First-principles data

indium-doped HfO2 in the polar Pca2_1 phase, In on 6.25% of cation sites with compensating V_O on 1.56% of O sites, clamped to the polar phase's (001) plane at -2% biaxial strain, in its own lowest orientation, one quasi-random Hf30In2O63 cell; HSE06 on r²SCAN+rVV10 geometries (remark: not checked against measurements); HOMO energy relative to the polar Pca2_1 film, anion-aligned: -0.09 eV; ΔE_CBM vs polar Pca21 film (anion alignment): -0.05 eV
antipolar o-phase (Pbca) of ZrO2 in which N replaces 3.12% of the host anions and charge-balancing vacancies take up 1.56% of the O sublattice, clamped to the polar phase's (001) plane at +2% biaxial strain, in its own lowest orientation, Zr32O61N2 cell; HSE06 on r²SCAN+rVV10 geometries (remark: not checked against measurements); HOMO energy relative to the polar Pca2_1 film, anion-aligned: -0.09 eV; ΔE_CBM vs polar Pca21 film (anion alignment): -0.01 eV
gadolinium-doped HfO2 in the polar Pca2_1 phase, Gd on 6.25% of cation sites with compensating V_O on 1.56% of O sites, clamped to the polar phase's (111) plane at +2% biaxial strain, in its own lowest orientation, one quasi-random Hf30Gd2O63 cell; HSE06 on r²SCAN+rVV10 geometries (remark: not checked against measurements; 4f levels left out); HOMO energy relative to the polar Pca2_1 film, anion-aligned: 0.00 eV; ΔE_CBM vs polar Pca21 film (anion alignment): 0.00 eV
P42/nmc tetragonal Hf0.5Zr0.5O2, Ba on 6.25% of cation sites, compensating O vacancies on 3.12% of O sites, clamped to the polar phase's (001) plane at +2% biaxial strain, in its own lowest orientation, one quasi-random Hf15Zr15Ba2O62 cell; HSE06 on r²SCAN+rVV10 geometries (remark: not checked against measurements; the tetragonal cell is distorted, and is tetragonal only on average); HOMO energy relative to the polar Pca2_1 film, anion-aligned: -0.11 eV; ΔE_CBM vs polar Pca21 film (anion alignment): 0.28 eV
antipolar orthorhombic (Pbca) Hf0.5Zr0.5O2 with Ga on 12.5% of the cation sites and compensating vacancies on 3.12% of the O sites, clamped to the polar phase's (111) plane at 0% biaxial strain, in its own lowest orientation, one quasi-random Hf14Zr14Ga4O62 cell; HSE06 on r²SCAN+rVV10 geometries (remark: not checked against measurements); HOMO energy relative to the polar Pca2_1 film, anion-aligned: -0.03 eV; ΔE_CBM vs polar Pca21 film (anion alignment): 0.04 eV
polar orthorhombic (Pca21) ZrO2 with Zn on 3.12% of the cation sites and compensating vacancies on 1.56% of the O sites, clamped to the polar phase's (001) plane at 0% biaxial strain, in its own lowest orientation, one quasi-random Zr31ZnO63 cell; HSE06 on r²SCAN+rVV10 geometries (remark: not checked against measurements); HOMO energy relative to the polar Pca2_1 film, anion-aligned: 0.00 eV; ΔE_CBM vs polar Pca21 film (anion alignment): 0.00 eV